crystal	symmetry	method	result
K2Cu9CdV6O26	Pm	r2SCAN+U	phonon mean free path at 50% cumulative lattice thermal conductivity at 300 K (BTE, r2SCAN+U) 2.7 nm; 4-phonon to total scattering rate ratio τ_4ph⁻¹/τ_tot⁻¹ for heat-carrying modes (phonon BTE, r2SCAN+U, 300 K) 26.6 %
RuMnP	#62	r2SCAN	net magnetization 0.00 Bohr magnetons per atom